An As-for-Te substitution (AsTe) (site 1 of 2) in ordered PbS0.4Te0.6 (space group C2/m, monoclinic) (1 out of 9) was studied in rev-vdW-DF2, where its substitutional energy equals 1.40 eV.